When Ga substituting for Zn (site 2 of 4) in Hg3Zn4Te7 (P1) (1 in 8) is calculated with r²SCAN+D3(BJ)-ATM (remark: doubtful), the energy of substitution is 1.05 eV.
We ran r²SCAN+SOC on a Zn<sub>Cu</sub> center in Pt<sub>3</sub>Cu<sub>2</sub> (P-3m1, trigonal) (site fraction 1/14) and found that its N(E) within ~0.4 eV of E<sub>F</sub> is 0.695 states/eV per atom.
We ran r²SCAN+SOC on a Ta<sub>W</sub> center (next to 9 Al and 3 Cu) in W<sub>2</sub>AgCuAl<sub>8</sub> (P312, trigonal) (site fraction 1/6) and found that its energy of substitution is -0.28 eV.
We ran r²SCAN on I substituting for Cl (site 1 of 2) in Na2CdSnCl6 (R3) (1 in 24) and found that its energy of substitution is 0.96 eV.
When a Se<sub>I</sub> center (2-fold site) in PtPbBi<sub>6</sub>I<sub>12</sub> (R-3, rhombohedral) (site fraction 1/24) is calculated with r²SCAN+D3(BJ), the computed largest eigenvalue gap in the neighborhood of the Fermi level is 1.173 eV and the computed highest occupied to lowest unoccupied eigenvalue gap is 0.000 eV.
We ran GGA-PBEsol on an Al<sub>In</sub> center in L12 UIn<sub>3</sub> (site fraction 1/24) and found that its energy of substitution is 0.11 eV.
When the (110) surface of LaCu2SnSb (P4/nmm) (4.4 Å film) is calculated with r²SCAN+SOC (remark: doubtful: it includes the strain energy of another functional's geometry), the surface energy γ is 0.84 J/m^2.
We ran r²SCAN on Mg<sub>3</sub>MoN<sub>3</sub>(001) (Cmcm, orthorhombic) (4.4 Å thick layer) and found that its surface energy γ is 0.99 J/m^2.
We ran HSE on Hf<sub>3</sub>TiN (Pm-3m, cubic) and found that its computed band gap is 0.00 eV.
We ran PBEsol+SOC on TiCo<sub>2</sub>Al<sub>3</sub>(110) (P4/mmm, tetragonal) (4.0 Å thick layer) (remark: doubtful: it includes the strain energy of another functional's geometry) and found that its surface energy γ is 2.24 J/m^2.
We ran r²SCAN on SmZn<sub>2</sub>Al<sub>2</sub> (I4/mmm, tetragonal) (remark: not the ground state; doubtful: it includes the strain energy of another functional's geometry) and found that its E<sub>form</sub> is -0.43 eV per atom.
When Ni9Si2Sb (P4/mmm) is calculated with GGA-PBEsol, the N(E) within ~0.4 eV of E<sub>F</sub> is 0.584 states/eV per atom.